* gaseous As(SiH3), name: (silyl)arsenic: binary-encounter-Bethe (BEB) theory on Hartree-Fock orbitals with an ωB97M-V threshold (remark: not checked against measurements) electron-impact ionization rate coefficient (Maxwellian electrons, kT = 2 eV) 5.1e-16 m³/s, electron-impact ionization rate coefficient (Maxwellian electrons, kT = 3 eV) 3.4e-15 m³/s, electron-impact ionization rate coefficient (Maxwellian electrons, kT = 5 eV) 1.8e-14 m³/s, electron-impact ionization rate coefficient (Maxwellian electrons, kT = 10 eV) 7.9e-14 m³/s
* gaseous Sb(OH)2, name: dihydroxoantimony: binary-encounter-Bethe (BEB) theory on Hartree-Fock orbitals with an ωB97M-V threshold (remark: not checked against measurements) electron-impact ionization rate coefficient (Maxwellian electrons, kT = 2 eV) 3.8e-16 m³/s, electron-impact ionization rate coefficient (Maxwellian electrons, kT = 3 eV) 2.3e-15 m³/s, electron-impact ionization rate coefficient (Maxwellian electrons, kT = 5 eV) 1.2e-14 m³/s, electron-impact ionization rate coefficient (Maxwellian electrons, kT = 10 eV) 5.5e-14 m³/s
* gaseous GeCl3(NEtMe), name: trichloro(ethylmethylamino)germane: binary-encounter-Bethe (BEB) theory on Hartree-Fock orbitals with an ωB97M-V threshold (remark: not checked against measurements) electron-impact ionization rate coefficient (Maxwellian electrons, kT = 2 eV) 3.6e-16 m³/s, electron-impact ionization rate coefficient (Maxwellian electrons, kT = 3 eV) 3.3e-15 m³/s, electron-impact ionization rate coefficient (Maxwellian electrons, kT = 5 eV) 2.4e-14 m³/s, electron-impact ionization rate coefficient (Maxwellian electrons, kT = 10 eV) 1.4e-13 m³/s
* gaseous SnMe(vinyl), name: methyl(vinyl)tin: binary-encounter-Bethe (BEB) theory on Hartree-Fock orbitals with an ωB97M-V threshold (remark: not checked against measurements) electron-impact ionization rate coefficient (Maxwellian electrons, kT = 2 eV) 8.6e-16 m³/s, electron-impact ionization rate coefficient (Maxwellian electrons, kT = 3 eV) 5e-15 m³/s, electron-impact ionization rate coefficient (Maxwellian electrons, kT = 5 eV) 2.5e-14 m³/s, electron-impact ionization rate coefficient (Maxwellian electrons, kT = 10 eV) 1.1e-13 m³/s
* gaseous HfCp(OMe)2, name: (cyclopentadienyl)dimethoxohafnium: binary-encounter-Bethe (BEB) theory on Hartree-Fock orbitals with an ωB97M-V threshold (remark: not checked against measurements; Hartree-Fock's electronic state may differ from DFT's) electron-impact ionization rate coefficient (Maxwellian electrons, kT = 2 eV) 1.9e-15 m³/s, electron-impact ionization rate coefficient (Maxwellian electrons, kT = 3 eV) 8.8e-15 m³/s, electron-impact ionization rate coefficient (Maxwellian electrons, kT = 5 eV) 4e-14 m³/s, electron-impact ionization rate coefficient (Maxwellian electrons, kT = 10 eV) 1.8e-13 m³/s
* gaseous NH2Cl, name: chloroamine: binary-encounter-Bethe (BEB) theory on Hartree-Fock orbitals with an ωB97M-V threshold (remark: not checked against measurements) electron-impact ionization rate coefficient (Maxwellian electrons, kT = 2 eV) 1.2e-16 m³/s, electron-impact ionization rate coefficient (Maxwellian electrons, kT = 3 eV) 1.1e-15 m³/s, electron-impact ionization rate coefficient (Maxwellian electrons, kT = 5 eV) 7.2e-15 m³/s, electron-impact ionization rate coefficient (Maxwellian electrons, kT = 10 eV) 3.9e-14 m³/s
* gaseous CH2FO, name: fluoromethoxy radical: binary-encounter-Bethe (BEB) theory on Hartree-Fock orbitals with an ωB97M-V threshold (remark: not checked against measurements) electron-impact ionization rate coefficient (Maxwellian electrons, kT = 2 eV) 1.6e-17 m³/s, electron-impact ionization rate coefficient (Maxwellian electrons, kT = 3 eV) 2.3e-16 m³/s, electron-impact ionization rate coefficient (Maxwellian electrons, kT = 5 eV) 2.4e-15 m³/s, electron-impact ionization rate coefficient (Maxwellian electrons, kT = 10 eV) 1.9e-14 m³/s
* gaseous SiF3(NHtBu), name: (tert-butylamino)trifluorosilane: binary-encounter-Bethe (BEB) theory on Hartree-Fock orbitals with an ωB97M-V threshold (remark: not checked against measurements) electron-impact ionization rate coefficient (Maxwellian electrons, kT = 2 eV) 1.6e-16 m³/s, electron-impact ionization rate coefficient (Maxwellian electrons, kT = 3 eV) 1.6e-15 m³/s, electron-impact ionization rate coefficient (Maxwellian electrons, kT = 5 eV) 1.3e-14 m³/s, electron-impact ionization rate coefficient (Maxwellian electrons, kT = 10 eV) 8.6e-14 m³/s
* gaseous RhCl4, name: rhodium tetrachloride: binary-encounter-Bethe (BEB) theory on Hartree-Fock orbitals with an ωB97M-V threshold (remark: not checked against measurements; its ionization threshold is unsure; Hartree-Fock's electronic state may differ from DFT's) electron-impact ionization rate coefficient (Maxwellian electrons, kT = 2 eV) 1.8e-16 m³/s, electron-impact ionization rate coefficient (Maxwellian electrons, kT = 3 eV) 2e-15 m³/s, electron-impact ionization rate coefficient (Maxwellian electrons, kT = 5 eV) 1.6e-14 m³/s, electron-impact ionization rate coefficient (Maxwellian electrons, kT = 10 eV) 9.7e-14 m³/s
* gaseous SiFCl2Br, name: bromodichlorofluorosilane: binary-encounter-Bethe (BEB) theory on Hartree-Fock orbitals with an ωB97M-V threshold (remark: not checked against measurements) electron-impact ionization rate coefficient (Maxwellian electrons, kT = 2 eV) 1.5e-16 m³/s, electron-impact ionization rate coefficient (Maxwellian electrons, kT = 3 eV) 1.6e-15 m³/s, electron-impact ionization rate coefficient (Maxwellian electrons, kT = 5 eV) 1.3e-14 m³/s, electron-impact ionization rate coefficient (Maxwellian electrons, kT = 10 eV) 7.8e-14 m³/s
* gaseous LaCl, name: lanthanum monochloride: binary-encounter-Bethe (BEB) theory on Hartree-Fock orbitals with an ωB97M-V threshold (remark: not checked against measurements; its ionization threshold is unsure; Hartree-Fock's electronic state may differ from DFT's; a ground state's spin is unsure; spin-contaminated) electron-impact ionization rate coefficient (Maxwellian electrons, kT = 2 eV) 4.6e-15 m³/s, electron-impact ionization rate coefficient (Maxwellian electrons, kT = 3 eV) 1.6e-14 m³/s, electron-impact ionization rate coefficient (Maxwellian electrons, kT = 5 eV) 4.9e-14 m³/s, electron-impact ionization rate coefficient (Maxwellian electrons, kT = 10 eV) 1.4e-13 m³/s
* gaseous CuH(vtms), name: hydrido(vinyltrimethylsilane)copper: binary-encounter-Bethe (BEB) theory on Hartree-Fock orbitals with an ωB97M-V threshold (remark: not checked against measurements; its ionization threshold is unsure; Hartree-Fock's electronic state may differ from DFT's) electron-impact ionization rate coefficient (Maxwellian electrons, kT = 2 eV) 4.9e-16 m³/s, electron-impact ionization rate coefficient (Maxwellian electrons, kT = 3 eV) 3.4e-15 m³/s, electron-impact ionization rate coefficient (Maxwellian electrons, kT = 5 eV) 2.2e-14 m³/s, electron-impact ionization rate coefficient (Maxwellian electrons, kT = 10 eV) 1.2e-13 m³/s